Simulation summary

rev-vdW-DF2 gives monoclinic Sc$_4$PAsBi$_2$ (space group No. 10) a DOS within ~0.2 eV of E$_F$ of 0.335 states/eV per atom.
LDA+SOC predicts that CaScS2 (space group P63/mmc) (on the lattice of CaYS2) has a DOS within ~0.2 eV of E$_F$ of 0.514 states/eV per atom.
rSCAN gives tetragonal Zn$_3$BN$_3$ (space group No. 123) a DOS within ~0.2 eV of E$_F$ of 0.043 states/eV per atom.
HSE06 predicts that cubic V$_7$Pt (space group No. 229) has a DOS within ~0.2 eV of E$_F$ of 0.669 states/eV per atom.
rMS-RPBEl gives hexagonal TiSe (space group No. 194) (under uniaxial strain of +0.5% in the [0001] direction) a DOS within ~0.2 eV of E$_F$ of 0.526 states/eV per atom, a mean carrier speed at the Fermi energy of 2.511 10⁵ m/s, an E$_{strain}$ of 0.245 meV per atom and an axial stress under uniaxial loading (tensile positive) of 0.938 GPa.
rSCAN predicts that Ti3Si (space group Pm-3m) (remark: doubtful: the average over energy may be far from the value at the Fermi level itself, and can even change the other way) has a DOS within ~0.2 eV of E$_F$ of 1.027 states/eV per atom.
HSE06 gives cubic Ir$_2$CuAl (space group No. 225) a DOS within ~0.2 eV of E$_F$ of 0.509 states/eV per atom, a mean carrier speed at the Fermi energy of 7.103 10⁵ m/s, a Voigt–Reuss–Hill shear modulus of 119.4 GPa, an E$_{Hill}$ of 309.1 GPa, a C$_{11}$ of 363.4 GPa and a C$_{12}$ of 194.4 GPa.
HISS gives HfZrN (space group Cmmm) a DOS within ~0.2 eV of E$_F$ of 0.331 states/eV per atom.